Computed values

DFT (r2SCAN) run on In6SeS [P2/m, monoclinic] finished: volume = 26.0 Å³ per atom
DFT-PBEsol run on ZnSiAs2 [Ama2, orthorhombic] finished: volume = 21.5 Å³ per atom
DFT (r2SCAN) run on CdMg5S6 [C2/m, monoclinic] finished: volume = 18.1 Å³ per atom
EAM (force field) run on Cu2AgPt [R-3m, rhombohedral] finished: volume = 13.8 Å³ per atom
DFT (r2SCAN) run on ZnPt3Sb2 [Cmcm, orthorhombic] finished: volume = 19.4 Å³ per atom
DFT (r2SCAN) run on WSe3O12 [R-3, rhombohedral] finished: volume = 10.2 Å³ per atom
TPSS run on BaSrSnBiO6 [F-43m] finished: volume = 15.4 Å³ per atom
PET-OMat-S (machine-learned potential) run on HfZrFe2Cu [Cc] finished: volume = 15.5 Å³ per atom
DFT (r2SCAN) run on RuMo8 [I4/mmm, tetragonal] finished: volume = 15.5 Å³ per atom
TM run on Bi2AuAgSr2 [P-4m2, tetragonal] finished: volume = 29.7 Å³ per atom
SevenNet-0 (machine-learned potential) run on Mn2La3Sb3O14 [R-3m, rhombohedral] finished: volume = 13.7 Å³ per atom
hybrid DFT (HSE06) run on Cs2PbCl2Br2 [I4/mmm] finished: volume = 42.2 Å³ per atom
DFT (r2SCAN) run on K5RbP2 [P3m1, trigonal] finished: volume = 35.8 Å³ per atom
PET-MAD-S 1.6 (machine-learned potential) run on Al3Ir [Cmcm, orthorhombic] finished: volume = 15.0 Å³ per atom
HSE12s run on Ni2SnS3 [P-3m1, trigonal] (remark: doubtful: it relaxed to a cell whose proportions differ from the given one's by over 8%) finished: volume = 20.2 Å³ per atom
PET-MAD-S 1.6 (machine-learned potential) run on InZr2N [R-3m, rhombohedral] finished: volume = 17.5 Å³ per atom
DFT-PBEsol run on La2PdAl6 [P-3m1] finished: volume = 20.2 Å³ per atom
MACE-MPA-0 (machine-learned potential) run on Pt2Ta2SiGe [Pm, monoclinic] finished: volume = 16.2 Å³ per atom
PET-MAD-S 1.6 (machine-learned potential) run on Sn3CaSe4 [Pm-3m, cubic] finished: volume = 27.2 Å³ per atom
hybrid DFT (HSE06) run on URb2O4 [I4/mmm, tetragonal] finished: volume = 19.0 Å³ per atom
hybrid DFT (HSE06) run on Al3InP3As [Pm, monoclinic] finished: volume = 22.2 Å³ per atom
SevenNet-0 (machine-learned potential) run on Cs2Hg2Br2I3Cl [Pm] (remark: doubtful: it relaxed to a cell whose proportions differ from the given one's by over 8%) finished: volume = 50.0 Å³ per atom
MACE-MPA-0 (machine-learned potential) run on Ni2Co3Cu3Al8 [Amm2] finished: volume = 12.2 Å³ per atom
PET-MAD-S 1.6 (machine-learned potential) run on ZnAg8Au2 [C2/m, monoclinic] finished: volume = 17.2 Å³ per atom